Computed values

Task: estimate the rVV10 result for TiHf₃S₅Se₃ (Cm) (remark: without LO-TO splitting).
Answer: ω_max(Γ) 314 cm^-1

Q: What does PET-OMat-S (machine-learned potential) give for Ta2W4Mo (Cm) (remark: without LO-TO splitting)?
A: The ω_max(Γ) is 219 cm^-1.